Calculated properties

formula	symmetry	method	electronic density of states near the Fermi level (within about 0.2 eV) [states/eV per atom]
AuAlNb$_{6}$	Pm$\bar{3}$	mBEEF	1.565